1. Si (001) (2×1 phase, H-capped elsewhere), gain peak (mostly the antisymmetric stretch of H bonded to Ge and Si) in the infrared difference spectrum (after less before, reacting groups only, field normal to the surface, 20 cm-1 line width) of the step Cl* + H* → HCl(g) (with both atoms from the first of two neighbouring top atoms that aren't dimerised (SiH-Cl and GeH-H); each site atom also has an outer H), supercell cross-section 2.4 nm²: r2SCAN+rVV10 (remark: the product may have lower forms) harmonic wavenumber 1487 cm-1
2. Ru(C6H6)(chd) adsorbed on Ru(10-15), chd: 1,3-cyclohexadiene: rev-vdW-DF2 (remark: some starts fell apart, so it may be short-lived) Ru-H bond length within the adsorbate 1.93 Å
3. Si40O40N18C10H14 model of amorphous SiOCN with 11 at.% hydrogen, one Ne atom: r2SCAN+rVV10 (remark: not checked against measurements; the glass is a bond-switching model) solution energy at the lowest site (from the free gas, negative if bound, median over 5 cells) -0.15 eV, solution energy at the lowest site with zero-point energy (from the free gas, negative if bound, median over 5 cells) -0.14 eV
4. thermal ABC-type ALD of WSi2 (A = W(CH3)6, B = SiHCl3, C = H2) on Si-terminated tetragonal WSi2(112), doses: 10 Pa for 2 s then 100 Pa for 10 s then 100 Pa for 10 s, with 5 s purges: a mean-field microkinetic model on optB88-vdW//rev-vdW-DF2 (worse than guessing on published processes) (remark: this model missed its lab check; growth from the precursor alone may be false; the model has no sink for the precursor's carbon, so any that stays limits growth; saturation is unsure, as dense layers rebuild the surface; self-limited growth, off the film's composition, with solid C favoured; the precursor alone deposits more if its residues can form a compound; not yet steady) net Si growth per cycle (300 °C) 0.00 atoms/nm², net W growth per cycle (300 °C) 0.21 atoms/nm²
5. Sc-doped wurtzite GaN with Sc on 33.3% of cation sites, (0001) film, +1% biaxial strain, Ga32Sc16N48 SQS cell, homogeneous polarization switching via the h-BN-like structure: HSE06 on r2SCAN+rVV10 geometries (remark: not checked against measurements) switching barrier 276.2 meV per formula unit
6. InGaZnO4 quenched into the amorphous state at 270 K ps⁻¹, O atom (bonded to 1 In, 1 Ga and 1 Zn at 1.92 to 2.08 Å), quenched structure 8, no defects: r2SCAN with semicore states (remark: such values missed their lab check; a learned potential made the glass) quadrupole coupling C_Q of ¹⁷O 3.93 MHz
7. gaseous MoH6⁺, doublet, rearranged, cation of: molybdenum hexahydride: ωB97X-D3(BJ) shortest Mo-H distance 1.755 Å
8. SiO2/Ge(001) stack, O atom (bonded to 2 Ge at 1.76 Å with an angle of 137°; 0.4 Å into the Ge from the interface) in a stack: r2SCAN ΔSCF on HSE06 geometries (remark: atoms' shifts narrowly missed their lab check; one small model of the interface; includes this model's interface dipole) core-level O 1s binding-energy shift (relative to the mean line inside the amorphous SiO2) -2.03 eV
9. 4-layer stack of InSe in AbbA BccB CaaC BccB stacking, stacking listed bottom to top, anions in uppercase: HSE06 on r2SCAN+rVV10 geometries (remark: not checked against measurements) mean electrostatic potential at layer 2's atoms minus layer 1's (from the bottom) 13.6 mV, mean electrostatic potential at layer 3's atoms minus layer 2's (from the bottom) 0.1 mV, mean electrostatic potential at layer 4's atoms minus layer 3's (from the bottom) -13.0 mV
10. gas-phase negative ion formation via e⁻ + ReCl2 → ReCl + Cl⁻: B2GP-PLYP-D3(BJ)//ωB97X-D3(BJ) (remark: not checked against measurements; a ground state's spin is unsure) thermochemical threshold energy at 0 K 0.89 eV
11. unsupported 2-cation-layer HfO2 (211) slab cleaved from the antipolar Pbca phase, indices defined for lattice constants 10.0, 5.2, 5.0 Å, nothing adsorbed: LDA on r2SCAN+rVV10 geometries (remark: not checked against measurements) surface energy (mean of both faces) 1.5 J/m², energy relative to the bulk monoclinic (P21/c) phase 1106.3 meV per cation, energy of the crystal that it was cut from relative to the bulk monoclinic (P21/c) phase 28.9 meV per cation, magnitude of the difference between its faces' vacuum levels 0.00 eV
12. adsorbed CHNH on silicon-terminated MoSi2(10-11) (hexagonal polymorph): optB88-vdW//rev-vdW-DF2 (remark: the same calculation in rev-vdW-DF2 missed its lab check) formation energy (against CH4(g), NH3(g) and H2(g)) 0.61 eV
13. BH* → B* + H* on Cu(111): optB88-vdW//rev-vdW-DF2 (remark: the same calculation in rev-vdW-DF2 missed its lab check) activation barrier from the adsorbed reactant 1.44 eV
14. loss of one H atom from adsorbed HCOOH to the Rh(211) surface, leaving COOH* and H*: r2SCAN+rVV10//rev-vdW-DF2 (remark: not checked against measurements; the slab's lower magnetic state isn't used) reaction energy (each species adsorbed separately) -0.69 eV
15. interstitial H in amorphous In-Zn-O with an In/Zn atomic ratio of 2/1, 168-atom supercell, sample 7: DD-PBE0 + transition-state theory with r2SCAN prefactors (remark: a learned potential made the glass; the activation energy is too high, to judge by measurements) activation energy of the defect's diffusivity (charge +1, 100 to 400 °C) 1.21 eV, log10 of the diffusivity's Arrhenius prefactor in cm²/s (charge +1, 100 to 400 °C) -1.8
16. β-N4Si3, Sb-on-Si substitution, charge 0, spin 1/2, about Cs symmetry, nucleus: N with 2 Si at 1.70 to 1.71 Å and 1 Sb at 1.99 Å, 1.99 Å from the atom with the most spin: r2SCAN on HSE06 geometries (remark: this charge is never the stable one; in a test radical the isotropic part was over 25% off the all-electron value) isotropic ¹⁴N hyperfine coupling a 32.2 MHz, axial ¹⁴N hyperfine coupling b (A∥ = a + 2b) 3.83 MHz
17. LaMgRh (Pnma), r2SCAN structure, axes b < a < c: LAK + Boltzmann transport with a constant mean free path (remark: not checked against measurements) transverse orbital magnetoresistance Δρ/ρ (averaged over three axes, with field times mean free path at 100 T nm) 3.8 %, transverse orbital magnetoresistance Δρ/ρ (averaged over three axes, with field times mean free path at 1000 T nm) 59 %, longitudinal orbital magnetoresistance Δρ/ρ (averaged over three axes, with field times mean free path at 100 T nm) 1.6 %, longitudinal orbital magnetoresistance Δρ/ρ (averaged over three axes, with field times mean free path at 1000 T nm) 25 %
18. single C atom inserted into amorphous TaN, in one cell, at the most stable site, with nearby atoms Ta 2.07, Ta 2.08, Ta 2.10, Ta 2.16, Ta 2.22 Å away, without zero-point energy: RPBE on rescaled r2SCAN geometries (remark: not checked against measurements; a learned potential made the glass) solution energy at the most stable site (per atom, from diamond) -0.10 eV
19. gaseous Si(iPr)F3, name: trifluoro(isopropyl)silane: PBE0-D3(BJ)//ωB97X-D3(BJ) (remark: not checked against measurements) vertical ionization energy 11.14 eV, adiabatic ionization energy 10.06 eV
20. α-quartz SiO2 (P3221), N on O's site: r2SCAN meta-GGA distance from the N atom to its nearest neighbour, Si (charge +1) 1.78 Å, displacement of the N atom from the lattice site (charge +1) 0.16 Å
21. (0001) face of graphite, one impact of a neutral 14 eV Ar atom, 60° off normal, 0 K slab, initial line of flight 1.42 and 1.17 Å from two C atoms of the top layer, depth z positive into the slab from the outermost host atom: r2SCAN molecular dynamics (remark: one trajectory, not a mean) kinetic energy of the projectile (at 1.3 fs) 14.03 eV, kinetic energy of the projectile (at 9.2 fs) 13.99 eV, kinetic energy of the projectile (at 17.1 fs) 13.79 eV, kinetic energy of the projectile (at 25.1 fs) 13.29 eV, kinetic energy of the projectile (at 33.3 fs) 12.40 eV, kinetic energy of the projectile (at 42 fs) 10.82 eV
22. clean platinum (111) surface, RuO4 adsorbed, simulation cell cross-section 1.07 nm²: r2SCAN+rVV10 (remark: a structure isn't fully relaxed; its electronic state is in doubt) molecular adsorption energy (negative if bound) -2.36 eV
23. perovskite phase of LaAlO3, (001) film coherently strained by -2% in plane, I4/mcm, pseudocubic frame with a ≤ b, monodomain at 0 K and fixed strain: DFT-LDA (remark: not checked against measurements) permittivity between fields of ±1 MV/cm (normal to the film) 26.7, polarization induced by 1 MV/cm (normal to the film) 2.28 μC/cm², energy density stored at 1 MV/cm (normal to the film) 1.14 J/cm³
24. gaseous Rh(C2H5)ClI(PF3): ωB97X-D3(BJ) dipole moment 2.43 D